DFT results

With DFT (r2SCAN), we obtain for Mo8O32SnZr3(111) surface in C2 an E_surf of 0.6 J m⁻².
With DFT (r2SCAN), we obtain for quadruple perovskite CaCu3Mn4O12(310) surface in Im-3 an E_surf of 1.5 J m⁻².
With r2SCAN+rVV10, we obtain for anti-Th3P4-type La4Sb3(332) surface an E_surf of 1.1 J m⁻².
With DFT (r2SCAN), we obtain for the (112) surface of Pd5HgP in P4/mmm an E_surf of 1.2 J m⁻².